DFT results

a stack of α-In2Se3-type In2S3 (fourfold side up), α-In2Se3-type In2S3 (fourfold side down) and α-In2Se3-type In2S3 (fourfold side down) (bottom to top) in AcBbA BcCaB CaAbC stacking, sites lettered from the bottom, anions in capitals by rev-vdW-DF2 with spin-orbit coupling (remark: not checked against measurements; rough, as the gap is nearly or fully closed) → valence band maximum relative to the vacuum above (at 0.29 of the way from Γ to M) -7.187 eV, share of the valence band maximum on layer 1 from the bottom 0.00 %, share of the valence band maximum on layer 2 from the bottom 0.00 %, share of the valence band maximum on layer 3 from the bottom 100 %, conduction band minimum relative to the vacuum above (at 0.08 of the way from Γ to M) -7.218 eV, share of the conduction band minimum on layer 1 from the bottom 5 %
otherwise H-covered Ge(001)-2×1, reaction SiH2I2(g) → SiH2I* + I* (dissociative adsorption) at the two atoms of one dimer (bare Ge and bare Ge), 2.56 nm² cell by transition-state theory on HSE06-D3(BJ)//r²SCAN+rVV10 (remark: r2SCAN+rVV10 missed its lab check on barriers) → log10 of the rate constant of crossing the barrier in s⁻¹ (from the adsorbed state, 300 °C) 10.5, log10 of the rate constant of crossing the barrier in s⁻¹ (from the adsorbed state, 400 °C) 10.7, log10 of the rate constant of crossing the barrier in s⁻¹ (from the adsorbed state, 500 °C) 10.9
Hf(NH3)* → Hf* + NH3* on the Hf/N-terminated HfN(100) surface by rev-vdW-DF2 (remark: this method puts whole depositions too far uphill; the program warned about an electronic state) → reaction energy (each species adsorbed separately) 0.03 eV
free-standing single layer of 1T-SnS2 with one adsorbed lithium atom by HSE (remark: a carrier spreads over the cell; such sites, shapes and spins missed their lab check) → net spin moment (charge 0) 1 μB, distance from the Li atom to its nearest neighbour, S (charge 0) 2.44 Å, height of the Li atom above the sheet's outer atomic plane (charge 0) 1.33 Å, Bader charge of the Li atom (charge 0) 0.91 e
splitting of chemisorbed SiIOH into adsorbed SiOH and an iodine adatom on Si-terminated WSi2(112) with the tetragonal structure by harmonic transition-state theory on rev-vdW-DF2 (remark: this method missed its lab check on barriers; a lower minimum than the products' lies just after the saddle) → log10 of the backward rate constant in s⁻¹ (300 °C, per site at unit coverages) 9.5
nitrogen vacancy located in the (10-10) 180° domain wall of wurtzite-structure AlN, zigzag IDB*, -2% biaxial strain perpendicular to c, q = +1, 92 Å² of wall per defect, moving wall constrained to stay flat by r²SCAN+rVV10 (remark: not checked against measurements; uncorrected for its images' field, which can attract the wall) → barrier for the wall to step through the defect (easier direction) 3.250 eV, barrier for the wall to step through the defect (harder direction) 3.564 eV, highest overall climb for the wall to pass the defect (easier direction) 4.100 eV, highest overall climb for the wall to pass the defect (harder direction) 4.112 eV
ZnInGaO4 in R3m, No. 160, Ca atom occupying a Ga lattice site, Δμi = 0 for all elements, relative to the elemental phases by HSE (remark: not checked against measurements) → formation energy with Fermi level in mid gap 0.14 eV, most stable charge with Fermi level in mid gap -1 e, formation energy with Fermi level at valence band top (charge 0) 1.08 eV, formation energy with Fermi level at valence band top (charge -1) 1.66 eV
Ni-site Mo at the (110) twin boundary in NiSi (MnP structure type), most stable solute configuration, Γ = 1/0.68 atoms/nm² by r²SCAN → shortest Mo-Si distance from the solute 2.38 Å, shortest Mo-Ni distance from the solute 2.62 Å, Bader charge of the Mo solute 0.22 e, Voronoi volume of the Mo solute 12.6 Å³
the gas-phase dissociation CH2I2⁻ (in loosely held pieces) → CHI2 + H⁻ by ωB97M-V//ωB97X-D3(BJ) (remark: not checked against measurements) → dissociation energy at 0 K 4.46 eV
amorphous SiO2 with 4.1 OH/nm², Mo(CO)6 adsorbed on a full inhibitor layer of butyl(dimethylamino)dimethylsilane (bound by SiMe2(nBu)(NMe2) + H* → SiC6H15* + C2H7N; 2.1 per nm²), less one molecule per cell,, simulation cell cross-section 1.45 nm² by transition-state theory on HSE06-D3(BJ)//r²SCAN+rVV10 (remark: not checked against measurements; one patch of a glass that a learned potential made; the slab has a lower form; with estimated vibrations) → Arrhenius activation energy of molecular desorption (250 °C) 0.52 eV, log10 of the rate constant of molecular desorption in s⁻¹ (150 °C) 10.1, log10 of the rate constant of molecular desorption in s⁻¹ (250 °C) 11.4, log10 of the rate constant of molecular desorption in s⁻¹ (350 °C) 12.2
α-AlF3(11-20), reaction Al(acac)2* + F* + Hacac(g) → Al(acac)3* + HF(g) at a top Al atom (originally bonded to 5 F), 1.39 nm² cell by HSE06-D3(BJ)//r²SCAN+rVV10 (remark: not checked against measurements; a state may be metastable) → reaction energy of the ligand's uptake 0.50 eV
bulk Ga2O3 in C2/m, etch reaction 1/2 Ga2O3(s) + 3 HCl(g) + TMEDA(g) → GaCl3(TMEDA)(g) + 1.5 H2O(g) (TMEDA = tetramethylethylenediamine) by HSE06-D3(BJ)//r²SCAN+rVV10 (remark: only r2SCAN+rVV10 has a lab check's verdict) → overall reaction energy per atom removed -1.72 eV
aqueous conversion of [Hg(OH)2(H2O)] (T-shaped, singlet) to [Hg(OH)2] (linear, singlet), balancing H2O in the liquid state by LC-ωPBE-D3(BJ)/SMD//B3LYP-D4 with no outer waters (remark: not checked against measurements) → standard Gibbs energy change at 25 °C -11.3 kJ/mol
amorphous HfO2 with 6.7 OH/nm², reaction O-[C6H11]* + HfCp(NMe2)3 → O-Hf(C5H5)(NMe2)2* + [C6H11]NMe2 (HfCp(NMe2)3 = (cyclopentadienyl)tris(dimethylamido)hafnium) at a full inhibitor layer of 3-hexyne (bound by hexyne + H* → C6H11*; 2.5 per nm²), simulation cell cross-section 1.19 nm² by optB88-vdW//r²SCAN+rVV10 (remark: not checked against measurements; a higher saddle may lie on the way; an unconfirmed saddle; one patch of a glass that a learned potential made) → transition-state energy (relative to the separated reactants) 1.39 eV, activation barrier (from the adsorbed state) 2.40 eV
CH2C(CH)CH2 on O-precovered Ru(0001) (12.6 O/nm²), cell cross-section 1.59 nm^2 by rev-vdW-DF2 → shortest bond from adsorbate C to surface Ru 2.06 Å, longest C-H bond length within the adsorbate 1.10 Å, longest C-C bond length within the adsorbate 1.47 Å
protolytic elimination of H2 from SiH2Cl2 + HCOOH to form SiHCl2OCHO in the gas phase by PBE0-D3(BJ)//ωB97X-D3(BJ) → reaction enthalpy at 298 K -70.7 kJ/mol